Compound & Space group & Theory & Static permittivity & observed \\
\hline
BaSr$_3$Mn$_4$O$_{12}$ & R$\bar{3}$m & r2SCAN, with HSE06's ε∞ & 313.6 & - \\
wurtzite AlAs & P6$_3$mc & HSEsol & 10.2 & AlAs (F-43m): static permittivity 10.06 (300 K) \\
Zn3ZrTi2N6 & Cmc21 & r2SCANh & 73.2 & - \\
Li$_2$CuTiO$_4$ & C2/m & r2SCAN+U, with HSE06's ε∞ & 38.1 & - \\
HgTi$_3$O$_7$ & Cc & DFT-HSE06 & 49.3 & - \\
Li$_4$WO$_5$ & I4 & r2SCAN+U & 18.4 & - \\
CdTa$_2$O$_6$ & Pmn2$_1$ & r2SCANh & 101.6 & - \\
AgAuCl2 & R-3m & HSEsol & 5.5 & - \\
Gd$_5$Sc$_3$O$_{12}$ & I2$_1$2$_1$2$_1$ & r2SCAN, with HSE06's ε∞ & 16.7 & - \\
Tl$_3$PbNbO$_5$ & Cm & DFT-HSE06 & 104.7 & - \\
orthorhombic Y2W3O12 & Pbcn & DFT-r2SCAN & 6.1 & - \\
Y$_2$O$_2$Te & P$\bar{3}$m1 & DFT-r2SCAN & 14.6 & - \\